Compound; Symmetry; System; Theory; Remark; NQCC of ⁶¹Ni [MHz]
monoclinic ZrO2; P21/c; point defect Ni(Zr), charge -2, spin 1, about C1 symmetry, nucleus: Ni with 5 O at 1.98 to 2.27 Å, part of the defect and with the most spin; r2SCAN on HSE06 geometries; "not checked against measurements; the sign means little, as η is near 1"; 7.15